compound & space group & system & functional & remark & change in formation energy at a hydrostatic volume change of -1.5% (charge 0) [meV] & change in formation energy at a hydrostatic volume change of +1.5% (charge 0) [meV] & change in formation energy at -2% biaxial strain in the (001) plane (charge 0) [meV] & change in formation energy at +2% biaxial strain in the (001) plane (charge 0) [meV] & change in formation energy at -1% strain under uniaxial stress along [100] in the most favourable orientation (charge 0) [meV] & change in formation energy at +1% strain under uniaxial stress along [100] in the most favourable orientation (charge 0) [meV] \\
\hline
4H-SiC & P63mc & B on Si's site next to C on Si's site, in its lowest form at each charge & DFT-HSE06 & not checked against measurements & -301 & 286 & -721 & 562 & -183 & 67 \\